Q: What does r²SCAN ΔSCF give for a Zn atom (neighbours O at 1.93, 1.97, 1.98 and 2.13 Å; nearest metal Zn at 2.78 Å; 2.7 Å from the defect) at interstitial H (charge +1; as a hydroxyl; nearest metals Zn at 2.5 Å, Zn at 2.5 Å, Zn at 2.7 Å, Zn at 2.7 Å and In at 2.8 Å) in amorphous oxide of In and Zn in the atomic ratio 1:2 (remark: not checked against measurements; a learned potential made the glass; without the cell's charged background, about 0.2 eV higher per unit of positive charge)?
A: The Zn 2p core-level binding energy shift relative to the Zn average in the defect-free film is 0.37 eV.

Q: What does r²SCAN ΔSCF give for the metal atom (of those within 4 Å) whose 1s level changes most at an O vacancy (charge +2) in amorphous In-Zn oxide (In:Zn = 1:5) (remark: not checked against measurements; a learned potential made the glass; without the cell's charged background, about 0.2 eV higher per unit of positive charge; some sites aren't minima in HSE06; some sites include a lasting rearrangement of the glass)?
A: The Zn 2p ⟨ΔEb⟩ over 24 Zn sites (zero at the mean Zn binding energy of the film without defects) is 0.62 eV, the minimum Zn 2p core-level binding-energy shift over 24 Zn sites (relative to the Zn mean in the defect-free film) is -0.07 eV, the Zn 2p core-level binding energy shift relative to the Zn average in the defect-free film (maximum over 24 sites where the atom is Zn) is 1.11 eV, the mean Zn 2p binding energy of the 16 sites bound to 3 O minus that of all Zn atoms in the defect-free film is 0.78 eV and the mean Zn 2p binding energy of the 8 sites bound to 4 O minus that of all Zn atoms in the defect-free film is 0.30 eV.

Task: estimate the r²SCAN ΔSCF result for a Zn atom (neighbours O at 1.88, 2.05, 2.07 and 2.41 Å; H at 1.80 Å; nearest metal In at 2.83 Å; 1.8 Å from the defect) at an O vacancy holding one H (charge -1; as H on metal; the missing O was bonded to 1 Ga and 2 Zn; nearest metals Zn at 1.6 Å, Ga at 1.6 Å, Zn at 2.6 Å, Zn at 2.7 Å and Zn at 3.4 Å) in amorphous multicomponent oxide with In, Ga and Zn cations in a mole ratio of 2:1:1 (remark: not checked against measurements; a learned potential made the glass; it may ionize in a larger cell; metals trap two of the electrons, and in HSE06 such forms are almost never as stable as charge +1; without the cell's charged background, about 0.2 eV higher per unit of positive charge).
Answer: Zn 2p core-level binding energy shift relative to the Zn average in the defect-free film -0.14 eV

Q: What does LAK ΔSCF on r²SCAN geometries give for a Zn atom (neighbours O at 1.97, 1.99 and 2.02 Å; H at 1.66 Å; nearest metal Zn at 3.02 Å; 1.66 Å from the defect) at an O vacancy holding one H (charge -1; as H on metal; the missing O was bonded to 2 In and 2 Zn; nearest metals In at 1.7 Å, Zn at 1.9 Å, In at 2.1 Å, Zn at 2.4 Å and Ga at 3.4 Å) in amorphous phase of InGaZnO4 (3 K/ps quench) (remark: not checked against measurements; a learned potential made the glass; it may ionize in a larger cell; metals trap two of the electrons, and in HSE06 such forms are almost never as stable as charge +1; without the cell's charged background, about 0.2 eV higher per unit of positive charge)?
A: The Zn 2p core-level binding energy shift relative to the Zn average in the defect-free film is 0.06 eV.

Q: What does HSE06 ΔSCF on r²SCAN geometries give for a Zn atom (neighbours O at 1.93, 1.99 and 1.99 Å; H at 1.66 Å; nearest metal Zn at 2.82 Å; 1.66 Å from the defect) at an O vacancy holding one H (charge -1; as H on metal; the missing O was bonded to 1 In and 3 Zn; nearest metals In at 1.5 Å, Zn at 1.8 Å, Zn at 1.9 Å, Zn at 2.2 Å and In at 3.3 Å) in amorphous oxide of In and Zn in the atomic ratio 1:3 (remark: not checked against measurements; a learned potential made the glass; it may ionize in a larger cell; metals trap two of the electrons, and in HSE06 such forms are almost never as stable as charge +1; without the cell's charged background, about 0.2 eV higher per unit of positive charge)?
A: The Zn 2p core-level binding energy shift relative to the Zn average in the defect-free film is 0.07 eV.

Task: estimate the HSE06 ΔSCF on r²SCAN geometries result for a Zn atom (neighbours O at 1.93, 1.93, 1.95 and 2.07 Å; nearest metal Zn at 2.71 Å; 2.78 Å from the defect) at interstitial H (charge +1; as a hydroxyl; nearest metals In at 2.7 Å, In at 2.8 Å, Zn at 2.8 Å, Zn at 2.8 Å and Ga at 3.1 Å) in amorphous multicomponent oxide with In, Ga and Zn cations in a mole ratio of 2:1:3 (remark: not checked against measurements; a learned potential made the glass; includes a lasting rearrangement of the glass; without the cell's charged background, about 0.2 eV higher per unit of positive charge).
Answer: Zn 2p core-level binding energy shift relative to the Zn average in the defect-free film 0.06 eV

Task: estimate the HSE06 ΔSCF on r²SCAN geometries result for a Zn atom (with a share of the trapped electrons; neighbours O at 1.96, 1.99 and 2.07 Å; nearest metal Ga at 2.55 Å; 1.65 Å from the defect) at an O vacancy (charge 0; the missing O was bonded to 1 Ga and 3 Zn; nearest metals Ga at 1.4 Å, Zn at 1.6 Å, Zn at 2.2 Å, Zn at 2.3 Å and Zn at 3.2 Å) in amorphous oxide of Ga and Zn in the atomic ratio 1:2 (remark: not checked against measurements; a learned potential made the glass).
Answer: Zn 2p core-level binding energy shift relative to the Zn average in the defect-free film -0.53 eV

Q: What does HSE06 ΔSCF on r²SCAN geometries give for a Zn atom (with a share of the trapped electrons; neighbours O at 1.94, 2.05 and 2.06 Å; nearest metal Zn at 2.52 Å; 2.62 Å from the defect) at interstitial H (charge -1; as a hydroxyl; nearest metals Ga at 2.2 Å, Ga at 2.5 Å, Zn at 2.6 Å, Zn at 2.6 Å and Zn at 2.9 Å) in amorphous Ga-Zn oxide (Ga:Zn = 1:5) (remark: not checked against measurements; a learned potential made the glass; it may ionize in a larger cell; metals trap two of the electrons, and in HSE06 such forms are almost never as stable as charge +1; without the cell's charged background, about 0.2 eV higher per unit of positive charge)?
A: The Zn 2p core-level binding energy shift relative to the Zn average in the defect-free film is -0.22 eV.

Q: What does LAK ΔSCF on r²SCAN geometries give for a Zn atom (with a share of the trapped electrons; neighbours O at 1.92, 2.00 and 2.16 Å; nearest metal In at 2.63 Å; 1.57 Å from the defect) at an O vacancy with one H 4.1 Å away (charge -1; as H on metal; the missing O was bonded to 2 In and 2 Zn; the metals nearest to the vacant site are Zn at 1.6 Å, In at 1.8 Å, In at 2.5 Å, In at 3.1 Å and Zn at 3.3 Å) in amorphous oxide of In and Zn in the atomic ratio 1:1 (remark: not checked against measurements; a learned potential made the glass; metals trap two of the electrons, and in HSE06 such forms are almost never as stable as charge +1; without the cell's charged background, about 0.2 eV higher per unit of positive charge)?
A: The Zn 2p core-level binding energy shift relative to the Zn average in the defect-free film is 0.14 eV.

Q: What does HSE06 ΔSCF on r²SCAN geometries give for a Zn atom (with a share of the trapped electrons; neighbours O at 1.94, 1.95 and 2.03 Å; nearest metal In at 2.50 Å; 3.86 Å from the defect) at an O vacancy holding one H (charge -1; as H on metal; the missing O was bonded to 3 In and 1 Zn; nearest metals Zn at 1.7 Å, In at 1.9 Å, In at 2.7 Å, Zn at 3.1 Å and In at 3.2 Å) in amorphous multicomponent oxide with In, Ga and Zn cations in a mole ratio of 5:1:6 (remark: not checked against measurements; a learned potential made the glass; metals trap two of the electrons, and in HSE06 such forms are almost never as stable as charge +1; without the cell's charged background, about 0.2 eV higher per unit of positive charge)?
A: The Zn 2p core-level binding energy shift relative to the Zn average in the defect-free film is 0.08 eV.